When a-HfO2/a-Al2O3 interface with a nearby oxygen vacancy (site with 1 Al and 3 Hf neighbors in amorphous HfO2, 0.5 Å away from interface 2) is calculated with TASK (remark: one site in one model; a metastable level in HSE06; not converged with the cell's size; a lower structure may be missing; the same calculation in HSE06 missed its lab check), the transition level above valence band of amorphous HfO2 (+2/+1) is 3.89 eV.
When interstitial H near the a-HfO2/a-SiO2 interface (on the a-HfO2 side, 4.0 Å from interface 2, bonds: 1 O at charge +1, 3 Hf at charge -1) is calculated with HSE06 (remark: one site in one model; a metastable level; the H stays a proton, with its electrons on the stack's own atoms; not converged with the cell's size; this method missed its lab check), the transition level above valence band of amorphous HfO2 (+1/0) is 5.01 eV, the transition level below conduction band of amorphous HfO2 (+1/0) is 0.54 eV, the transition level above valence band of amorphous SiO2 (+1/0) is 5.54 eV and the transition level below conduction band of amorphous SiO2 (+1/0) is 1.93 eV.